ordered Mg₀.₅Hg₀.₅O (space group No. 166) was studied in GW (G0W0 from PBE), where its theoretical smallest direct gap equals 3.446 eV. HfW (space group No. 11) (on the lattice of TiW) was studied in r2SCAN, where its electron-phonon coupling constant λ equals 0.638 and its electrons' mean free path at 300 K equals 4.794 nm. Within r2SCAN, LiC₂S₂ (space group No. 12) is found to have a volume of 18.6 Å³/atom. B₃AlP₂Sb₂ (space group No. 156) was studied in MACE-MPA-0 (machine-learned potential) (remark: doubtful: it relaxed to a cell whose proportions differ from the given one's by over 8%), where its lowest optical phonon at the zone centre (negative if imaginary) equals 50.20 cm⁻¹.